Calculated properties

crystal; space group; system; method; remark; result
Ga2Al3P3As2; No. 8; As_Al^{0} center (next to 4 P), 30-atom cell; GGA-PBE; -; "mean outward shift of the defect site's first shell of neighbours 0.142 Å; largest shift of a host atom 0.167 Å"
InGa3Se4; No. 8; ultrathin sheet, 2 layers; DFT-LDA; -; hole mass (harmonic mean over directions) 2.319 m_e
SnGe2SiO8; No. 5; Ga_Ge center, 1 in 4; GGA-PBEsol; -; "lattice constant a 6.835 Å; lattice constant b 7.009 Å; lattice constant c 7.506 Å; mean distance from the doped site to its 4 nearest neighbours 1.838 Å; change in volume per atom -2.227 %"
NaCrSe2; No. 166; I_Se center, 1 in 14; DFT-LDA; -; "net spin moment of the cell 22 μB; largest spin moment on one atom 3.553 μB"
Ba2AgSb (110); No. 225; 5.9 Å film; PBE+D3(BJ); -; surface energy 0.72 J/m²
MgZnGe2O6; No. 146; Mg_Zn^{0} center, 40-atom cell, from the pure elements; GGA-PBE; doubtful: it includes the strain energy of another functional's geometry; defect formation energy -2.56 eV
willemite-II trisilicon tetranitride; -; V_Si^{0} center, 28-atom cell; PBE+D3; -; "net spin moment of the cell 4 μB; largest spin moment on one atom 0.233 μB"
In2GeSiO7; No. 8; -; GGA-PBEsol; -; volume 12.5 Å³ per atom